First-principles data

gaseous GaCl(OiPr) (name: chloro(isopropoxo)gallium) was studied in G0W0@ωB97X-D3(BJ)//ωB97X-D3(BJ) (remark: not checked against measurements), where its electron binding energy of occupied level 7, numbered downward from the highest with degenerate levels taken together equals 11.8 eV, its electron binding energy of occupied level 8, numbered downward from the highest with degenerate levels taken together equals 12.9 eV, its electron binding energy of occupied level 9, numbered downward from the highest with degenerate levels taken together equals 13.1 eV, its electron binding energy of occupied level 10, numbered downward from the highest with degenerate levels taken together equals 13.2 eV, its electron binding energy of occupied level 11, numbered downward from the highest with degenerate levels taken together equals 13.5 eV and its electron binding energy of occupied level 12, numbered downward from the highest with degenerate levels taken together equals 14.2 eV. Within G0W0@ωB97X-D3(BJ)//ωB97X-D3(BJ), gaseous MnF2 (name: manganese difluoride) (remark: not checked against measurements) is found to have an electron binding energy of occupied level 7, numbered downward from the highest with degenerate levels taken together of 15.7 eV, an electron binding energy of occupied level 8, numbered downward from the highest with degenerate levels taken together of 16.4 eV and an electron binding energy of occupied level 9, numbered downward from the highest with degenerate levels taken together of 35.2 eV. gaseous BMe(OiPr) (name: isopropoxo(methyl)boron) was studied in G0W0@ωB97X-D3(BJ)//ωB97X-D3(BJ) (remark: not checked against measurements), where its electron binding energy of occupied level 7, numbered downward from the highest with degenerate levels taken together equals 13.9 eV, its electron binding energy of occupied level 8, numbered downward from the highest with degenerate levels taken together equals 14.1 eV, its electron binding energy of occupied level 9, numbered downward from the highest with degenerate levels taken together equals 14.2 eV, its electron binding energy of occupied level 10, numbered downward from the highest with degenerate levels taken together equals 14.3 eV, its electron binding energy of occupied level 11, numbered downward from the highest with degenerate levels taken together equals 14.6 eV and its electron binding energy of occupied level 12, numbered downward from the highest with degenerate levels taken together equals 15.4 eV. gaseous HfH(vinyl)3 (name: hydridotrivinylhafnium) was studied in G0W0@ωB97X-D3(BJ)//ωB97X-D3(BJ) (remark: not checked against measurements), where its electron binding energy of occupied level 7, numbered downward from the highest with degenerate levels taken together equals 14.3 eV, its electron binding energy of occupied level 8, numbered downward from the highest with degenerate levels taken together equals 15.8 eV, its electron binding energy of occupied level 9, numbered downward from the highest with degenerate levels taken together equals 16.1 eV, its electron binding energy of occupied level 10, numbered downward from the highest with degenerate levels taken together equals 18.7 eV, its electron binding energy of occupied level 11, numbered downward from the highest with degenerate levels taken together equals 18.7 eV and its electron binding energy of occupied level 12, numbered downward from the highest with degenerate levels taken together equals 24.1 eV. gaseous PtMe2 (name: dimethylplatinum) was studied in G0W0@ωB97X-D3(BJ)//ωB97X-D3(BJ) (remark: not checked against measurements), where its electron binding energy of occupied level 7, numbered downward from the highest with degenerate levels taken together equals 14.4 eV, its electron binding energy of occupied level 8, numbered downward from the highest with degenerate levels taken together equals 14.7 eV and its electron binding energy of occupied level 9, numbered downward from the highest with degenerate levels taken together equals 22.1 eV. gaseous BCl2(NCO) (name: dichloro(isocyanato)borane) was studied in G0W0@ωB97X-D3(BJ)//ωB97X-D3(BJ), where its electron binding energy of occupied level 7, numbered downward from the highest with degenerate levels taken together equals 15.3 eV, its electron binding energy of occupied level 8, numbered downward from the highest with degenerate levels taken together equals 16.6 eV, its electron binding energy of occupied level 9, numbered downward from the highest with degenerate levels taken together equals 17.0 eV and its electron binding energy of occupied level 10, numbered downward from the highest with degenerate levels taken together equals 18.2 eV. Within G0W0@ωB97X-D3(BJ)//ωB97X-D3(BJ), gaseous CHClBr2 (name: dibromochloromethane) is found to have an electron binding energy of occupied level 7, numbered downward from the highest with degenerate levels taken together of 16.6 eV. Within G0W0@ωB97X-D3(BJ)//ωB97X-D3(BJ), gaseous Rh(acac)3 (name: tris(acetylacetonato)rhodium) (remark: not checked against measurements) is found to have an electron binding energy of occupied level 7, numbered downward from the highest with degenerate levels taken together of 11.1 eV, an electron binding energy of occupied level 8, numbered downward from the highest with degenerate levels taken together of 12.0 eV, an electron binding energy of occupied level 9, numbered downward from the highest with degenerate levels taken together of 12.4 eV, an electron binding energy of occupied level 10, numbered downward from the highest with degenerate levels taken together of 12.8 eV, an electron binding energy of occupied level 11, numbered downward from the highest with degenerate levels taken together of 12.8 eV and an electron binding energy of occupied level 12, numbered downward from the highest with degenerate levels taken together of 13.5 eV.